Computed values

Formula  Symmetry  Theory  Remark  abs(P(EF)) [%]
GdIr3B2  P6/mmm  DFT (r2SCAN)  the magnetic order is undecided  14